Calculated properties

Compound	Symmetry	Case	Functional	Remark	Result
IGZO	P2/m, no. 10	Tc-for-Ga substitution, Ga and Zn ordered in rows, charge +1, spin 3/2, about Cs symmetry, nucleus: Ga with 5 O at 1.86 to 2.21 Å, 3.41 Å from the atom with the most spin, mean of 2 alike	DFT-HSE06	-	⁶⁹Ga quadrupolar coupling constant CQ 13.6 MHz; quadrupole asymmetry parameter 0.77; N↑ − N↓ in the atom's Voronoi cell 0.013 electrons; Ns↑ − Ns↓ in the atom's PAW sphere 0.006 electrons; integrated p spin density inside the atomic PAW sphere 0.007 electrons; d-orbital spin population in the atom's PAW sphere 0.003 electrons
β-Ga2O3	C2/m	Fe on Ga's site, charge -1, spin 2, on the Ga site with 6 O at a mean 2.00 Å, about Cs symmetry, nucleus: Ga with 4 O at 1.80 to 1.88 Å, 3.28 Å from the atom with the most spin, mean of 2 alike	PBEsol on HSE06 geometries	-	⁶⁹Ga quadrupolar coupling constant CQ -19.7 MHz; N↑ − N↓ in the atom's Voronoi cell 0.004 electrons
wurtzite gallium(III) nitride	P6₃mc	(Beᵢ–Li_Ga) defect complex, charge +1, spin 1/2, about Cs symmetry, nucleus: Ga with 4 N at 1.89 to 2.03 Å and 1 Li at 2.28 Å, 2.03 Å from the atom with the most spin	DD-PBE0 on HSE06 geometries	-	⁶⁹Ga quadrupolar coupling constant CQ 35.5 MHz; N↑ − N↓ in the atom's Voronoi cell 0.000 electrons
alpha-quartz silicon dioxide	P3₂21	(Cuᵢ–Ga_Si) defect complex, charge -1, spin 1/2, about C1 symmetry, nucleus: Ga with 4 O at 1.77 to 1.85 Å, part of the defect, 2.82 Å from the atom with the most spin	PBEsol on HSE06 geometries	this charge is never the stable one	⁶⁹Ga quadrupolar coupling constant CQ 25.5 MHz; N↑ − N↓ in the atom's Voronoi cell 0.003 electrons
bixbyite indium sesquioxide	-	(N_O–Ga_In) defect complex, charge +2, spin 1/2, on the In site with 6 O at a mean 2.19 Å, about C1 symmetry, nucleus: Ga with 4 O at 1.91 to 2.05 Å and 1 N at 1.92 Å, part of the defect, 1.92 Å from the atom with the most spin	PBEsol on HSE06 geometries	-	⁶⁹Ga quadrupolar coupling constant CQ 16.1 MHz; N↑ − N↓ in the atom's Voronoi cell 0.002 electrons